At the GGA-PBEsol level, orthorhombic AlNbO4 (space group Pbcn) shows a hole mass (harmonic mean over directions) of 1.430 m_e, a shear modulus (Hill average) of 116.3 GPa, a Young's modulus (Hill average) of 300.6 GPa, a Poisson's ratio (Hill average) of 0.293 and a longitudinal speed of sound in a polycrystal of 8.840 km/s.
At the r2SCAN+D3(BJ) level, an isolated sheet of tetragonal F4Pb (space group I4/mmm) (3 layers) (remark: doubtful) shows a hole mass (harmonic mean over directions) of 8.243 m_e.
At the GGA-PBE level, monoclinic Ge3N8Sn3 (space group Pm) (remark: doubtful) shows a hole mass (harmonic mean over directions) of 1.613 m_e.
According to r²SCAN, ScNbO4 (space group I-4m2) (remark: doubtful) has a hole mass (harmonic mean over directions) of 2.150 m_e.
According to GGA-PBE, orthorhombic HfO4Si (space group Fmmm) (remark: doubtful) has a hole mass (harmonic mean over directions) of 1.814 m_e.
According to r²SCAN, tetragonal O4SiTi (space group I41md) has a hole mass (harmonic mean over directions) of 1.556 m_e.
At the LDA level, a sheet of GaS (space group P-6m2) (1 layer) shows a hole mass (harmonic mean over directions) of 3.049 m_e.
According to mBJ, InGaAl4N6 (space group Pm) (remark: doubtful) has a hole mass (harmonic mean over directions) of 0.985 m_e.
According to PBE+D3(BJ), rhombohedral Bi2SSeTe (space group R3m) (remark: doubtful: the gap is so narrow that the bands may be inverted) has a hole mass (harmonic mean over directions) of 0.170 m_e.
According to LDA, W3Te5S (space group Cm) has a hole mass (harmonic mean over directions) of 1.077 m_e.
According to GGA-PBE, orthorhombic AsGa5P4 (space group Imm2) has a hole mass (harmonic mean over directions) of 0.188 m_e.
At the GGA-PBEsol level, an isolated sheet of hexagonal InS (space group P63/mmc) (3 layers) shows a hole mass (harmonic mean over directions) of 3.556 m_e.
At the r²SCAN level, CdIn2S4 (space group Ama2) shows a hole mass (harmonic mean over directions) of 0.619 m_e. Experimentally, CdIn2S4 (Fd-3m) has a hole mass of 0.3 m_e.
According to GGA-PBEsol, Mg3SeO6 (space group R-3) (remark: doubtful) has a hole mass (harmonic mean over directions) of 3.705 m_e.
At the r2SCAN+D3(BJ) level, an isolated sheet of monoclinic SSe3Sn2 (space group P21/m) (2 layers) shows a hole mass (harmonic mean over directions) of 0.332 m_e.
At the rev-vdW-DF2 level, monoclinic Br8HfZr (space group P2) (remark: doubtful) shows a hole mass (harmonic mean over directions) of 1.248 m_e.